Simulation summary

Within r2SCAN meta-GGA, ZnO (space group P63mc) (wurtzite structure, in hydrostatic tension) (remark: not checked against measurements) is found to have a normalised ideal triaxial strength σ_max/(3B) of 0.051.